Computed values

r2SCAN+rVV10 gives Pca2₁ HfO₂ with 6.25% Sc on cation sites, compensated by vacancies on 1.56% of O sites (polar-phase (001) in-plane lattice, ε_∥ = -3%, this phase in its lowest-energy epitaxial orientation, single quasirandom Hf₃₀Sc₂O₆₃ supercell) an effective coordination number of Sc of 6.2, a mean bond length of Sc of 2.126 Å, an effective coordination number of Hf of 6.7, a mean bond length of Hf of 2.118 Å, an effective coordination number of O of 3.4 and a mean bond length of O of 2.117 Å. r2SCAN+rVV10 predicts that Pca2₁ ZrO₂ with 6.25% Sc on cation sites, compensated by vacancies on 1.56% of O sites (polar-phase (001) in-plane lattice, ε_∥ = +3%, this phase in its lowest-energy epitaxial orientation, single quasirandom Zr₃₀Sc₂O₆₃ supercell) has an effective coordination number of Sc of 5.9, a mean bond length of Sc of 2.146 Å, an effective coordination number of Zr of 6.4, a mean bond length of Zr of 2.151 Å, an effective coordination number of O of 3.3 and a mean bond length of O of 2.151 Å.